GGA-PBE predicts that orthorhombic LaMnCo (space group Imma) (-1.5% biaxial strain parallel to (001)) has an average volume per atom of 17.1 Å^3/atom.